Computed values

Ru_3 on Si(100)-(2×1) fully terminated by Cl at one Cl per dimer atom (putative ground state, reactive adsorption included) was studied in rev-vdW-DF2 (remark: the same calculation in r2SCAN+rVV10 missed its lab check; an atom lies within the surface; may include a change of the surface itself; it reacts with the surface, and a lower structure may well be missing), where its island binding energy per atom with respect to well-separated adatoms (> 0 if bound) equals 0.73 eV.
Within DFT (PBEsol), a 6-atom Au cluster on TiN(111) terminated by a complete F layer at the positions of the next N layer (lowest-energy isomer identified, without surface reaction) (remark: the same calculation in r2SCAN+rVV10 missed its lab check; the intact adatom is only metastable; a larger cell may hold a lower, longer shape; an idealized termination) is found to have an island binding energy per atom with respect to well-separated adatoms (> 0 if bound) of 1.91 eV and an energy to remove one atom from the cluster as an isolated adatom of 3.09 eV.
an adsorbed iron cluster of 5 atoms on single-layer MoSe$_2$ (lowest-energy isomer identified, without surface reaction) was studied in rev-vdW-DF2 (remark: the same calculation in r2SCAN+rVV10 missed its lab check; a cluster changed between flat and heaped in this method; the flat form isn't level), where its island binding energy per atom with respect to well-separated adatoms (> 0 if bound) equals 1.03 eV, its per-atom energy with the bulk metal as zero equals 2.15 eV and its mean adsorption energy per atom relative to free atoms (positive = exothermic) equals 2.88 eV.
Mg ad-cluster of 2 atoms on Rh(111) (lowest-energy isomer identified, without surface reaction) was studied in RPBE (remark: the same calculation in r2SCAN+rVV10 missed its lab check), where its island binding energy per atom with respect to well-separated adatoms (> 0 if bound) equals -0.01 eV, its energy to remove one atom from the cluster as an isolated adatom equals -0.02 eV, its per-atom energy with the bulk metal as zero equals -0.73 eV and its mean adsorption energy per atom relative to free atoms (positive = exothermic) equals 2.07 eV.
Within DFT (PBEsol), Re_3 cluster on the hydroxylated ($\bar{1}$11) surface of monoclinic HfO$_2$ with 2.3 nm⁻² terminal OH and 2.3 nm⁻² bridging OH (putative ground state, reactive adsorption included) (remark: the same calculation in r2SCAN+rVV10 missed its lab check; may include a change of the surface itself; it reacts with the surface, and a lower structure may well be missing) is found to have an island binding energy per atom with respect to well-separated adatoms (> 0 if bound) of 2.58 eV.
a 2-atom titanium cluster supported on bare β-Si$_3$N$_4$(0001) (putative ground state, reactive adsorption included) was studied in DFT (PBEsol) (remark: the same calculation in r2SCAN+rVV10 missed its lab check; it reacts with the surface, and a lower structure may well be missing; the surface is metastable, as it has a lower form), where its island binding energy per atom with respect to well-separated adatoms (> 0 if bound) equals -0.47 eV, its per-atom energy with the bulk metal as zero equals -1.74 eV and its mean adsorption energy per atom relative to free atoms (positive = exothermic) equals 7.56 eV.
the Sn_n cluster (n = 6) on silylated α-cristobalite SiO$_2$(101) (OSiMe3 coverage 2.4 nm⁻², OH coverage 2.4 nm⁻²) (lowest-energy isomer identified, without surface reaction) was studied in HSE06+D3(BJ)//r2SCAN+rVV10 (remark: the same calculation in r2SCAN+rVV10 missed its lab check; an atom lies within the surface; may include a change of the surface itself; includes the cost of raising sunken adatoms to the surface), where its island binding energy per atom with respect to well-separated adatoms (> 0 if bound) equals 1.97 eV.